Crystal; Space group; System; Method; Remark; Result
NiAl(210) slab; Pm3̄m; 15.4 Å slab cleaved between layers 0.64 Å apart to expose Ni and Al on opposite faces, positions optimized in the 1×1 cell, aluminum lying 0.42 Å below the highest atom of the nickel face; DFT (r2SCAN); r2SCAN probably overstates the clean faces' magnetism; "outward displacement from the bulk site 0.06 Å; lateral displacement from the bulk site 0.02 Å; Bader charge 1.54 e; shortest Al-Ni distance 2.425 Å"
AlSb(110) slab; F4̄3m; outermost Sb atom of a relaxed 1×1 slab, Al–Sb-terminated on both sides, thickness 19.7 Å, interlayer spacing 2.18 Å at the cleavage plane; DFT (r2SCAN); -; "outward displacement from the bulk site 0.25 Å; lateral displacement from the bulk site 0.19 Å; Bader charge -1.50 e; shortest Sb-Al distance 2.645 Å"
ZrB₂(101̄1) slab; P6/mmm; AlB2-type structure, 17.4 Å slab, relaxed in the 1×1 cell, cut between atomic planes 1.45 Å apart, with B outermost on both sides, for the Zr atom 2.43 Å below the outermost atom; DFT (r2SCAN); -; "outward displacement from the bulk site -0.03 Å; lateral displacement from the bulk site 0.01 Å; Bader charge 1.63 e; shortest Zr-B distance 2.431 Å"
Pt₂Si(001) slab; I4/mmm; top Pt atom on the Pt termination, 17.9 Å thick (1×1) slab with opposite Si and Pt terminations, cut between layers 1.49 Å apart and relaxed; DFT (r2SCAN); -; "outward displacement from the bulk site -0.11 Å; lateral displacement from the bulk site 0.00 Å; Bader charge -0.59 e; shortest Pt-Si distance 2.389 Å"
VAl3; I4/mmm; (101) surface, D022 structure, 17.0 Å slab, relaxed in the 1×1 cell, cut between atomic planes 0.85 Å apart, with Al outermost on both sides, on one of the slab's two faces, for the Al atom 0.72 Å below the outermost atom; DFT (r2SCAN); r2SCAN probably overstates the clean faces' magnetism; "outward displacement from the bulk site 0.04 Å; lateral displacement from the bulk site 0.05 Å; Bader charge 0.03 e; shortest Al-Al distance 2.679 Å; atomic magnetic moment 0.00 μB"
Ta; Im3̄m; kink in the [001]-directed step bounding the (110) terrace, 7-fold coordinated Ta site (neighbors within 3.41 Å) on vicinal (14 7 1̄) with 7.0 Å wide terraces and a kink–kink distance of 11.5 Å, no reconstruction; DFT (PBEsol); -; "outward displacement from the bulk site (normal to the vicinal surface) -0.30 Å; mean change in its bond lengths from the bulk -4.8 %; centre of its occupied d states (relative to the Fermi level) -1.53 eV"
Ni; Fm3̄m; densely packed step exposing a triangular microfacet (step B) on the (111) facet, 11-fold coordinated Ni atom (neighbors within 2.94 Å) on the stepped (331) surface with 5.0 Å wide terraces and unreconstructed single-layer steps; DFT (PBEsol); -; "outward displacement from the bulk site (normal to the vicinal surface) 0.03 Å; mean change in its bond lengths from the bulk -0.3 %; centre of its occupied d states (relative to the Fermi level) -2.04 eV; atomic magnetic moment 0.63 μB"
VN(110) slab; Fm3̄m; 15.9 Å slab model cleaved across an interlayer gap of 1.45 Å, relaxed with (1×1) periodicity, each face ending in V and N, V atom 0.25 Å deeper than the atom nearest the vacuum; DFT (r2SCAN); "a lower magnetic state may have been missed; in r2SCAN the structure is unstable, or nearly so, even before it's strained; may depend on the slab's thickness; r2SCAN probably overstates the clean faces' magnetism"; "outward displacement from the bulk site -0.12 Å; lateral displacement from the bulk site 0.03 Å; Bader charge 1.48 e; shortest V-N distance 1.922 Å; atomic magnetic moment 1.03 μB"
TiC(211) slab; Fm3̄m; 15.9 Å slab, relaxed in a 1×1 cell, cleaved through a shared atomic plane, C-terminated face (opposite face Ti-terminated), C atom 0.44 Å below the topmost atom; DFT (r2SCAN); "may depend on the slab's thickness; r2SCAN probably overstates the clean faces' magnetism; the clean faces are a reconstruction, which may need heat to form"; "outward displacement from the bulk site 0.12 Å; lateral displacement from the bulk site 0.30 Å; Bader charge -0.70 e; shortest C-C distance 1.286 Å; atomic magnetic moment 0.00 μB"
Mg(112̄0) slab; P6₃/mmc; slab thickness 15.9 Å, relaxed 1×1 surface cell, interlayer spacing at the cut 1.59 Å, Mg at a depth of 1.46 Å from the outermost atom; DFT (r2SCAN); -; "outward displacement from the bulk site 0.05 Å; lateral displacement from the bulk site 0.02 Å; shortest Mg-Mg distance 3.112 Å"
KTaO3; Pm-3m; (100) surface, cubic perovskite structure, 16.0 Å slab, relaxed in the 1×1 cell, cut between atomic planes 2.00 Å apart, with K and O outermost on one side and Ta and O on the other, on the side cut with Ta and O outermost, for the Ta atom 0.26 Å below the outermost atom; DFT (r2SCAN); may depend on the slab's thickness; "outward displacement from the bulk site -0.05 Å; lateral displacement from the bulk site 0.00 Å; Bader charge 2.87 e; shortest Ta-O distance 1.817 Å"
CuBe(111) slab; Pm3̄m; 15.4 Å slab cleaved between layers 0.77 Å apart to expose Cu and Be on opposite faces, positions optimized in the 1×1 cell, uppermost copper atom of the copper face; DFT (r2SCAN); -; "outward displacement from the bulk site -0.19 Å; lateral displacement from the bulk site 0.00 Å; Bader charge -0.82 e; shortest Cu-Be distance 2.202 Å"
Ir; Fm-3m; kink in the A step (close-packed, with a square microfacet) on the (111) surface, unreconstructed, from the vicinal (659) surface with kinks 9.5 Å apart and terraces 8.9 Å wide, for the Ir atom with 11 neighbours within 3.25 Å; DFT (PBEsol); -; "outward displacement from the bulk site (normal to the vicinal surface) 0.07 Å; mean change in its bond lengths from the bulk -0.2 %; centre of its occupied d states (relative to the Fermi level) -3.61 eV"
W; Im3̄m; kink in the [001]-directed step bounding the (110) terrace, 12-fold coordinated W site (neighbors within 3.28 Å) on vicinal (14 7 1̄) with 6.7 Å wide terraces and a kink–kink distance of 11.0 Å, no reconstruction; DFT (PBEsol); -; "outward displacement from the bulk site (normal to the vicinal surface) 0.03 Å; mean change in its bond lengths from the bulk -0.4 %; centre of its occupied d states (relative to the Fermi level) -2.69 eV"
Ru; P6₃/mmc; close-packed steps, alternately of type A and type B, between (0001) terraces, vicinal (0 1 1̄ 12) (terrace width 14.0 Å), single-layer steps of two alternating kinds, no reconstruction, Ru site with CN 11 (cutoff 3.15 Å); DFT (PBEsol); -; "outward displacement from the bulk site (normal to the vicinal surface) 0.03 Å; mean change in its bond lengths from the bulk -0.2 %; centre of its occupied d states (relative to the Fermi level) -3.10 eV"
TaN(111) slab; Fm3̄m; top N atom on the N termination, 17.8 Å thick (1×1) slab with opposite Ta and N terminations, cut between layers 1.27 Å apart and relaxed; DFT (r2SCAN); "in r2SCAN the structure is unstable, or nearly so, even before it's strained; may depend on the slab's thickness; the slab may have begun to change phase, so it may depend on the thickness; the clean faces are a reconstruction, which may need heat to form; the slab has begun to turn into another phase"; "outward displacement from the bulk site 0.04 Å; lateral displacement from the bulk site 1.78 Å; Bader charge -1.48 e; shortest N-Ta distance 1.981 Å"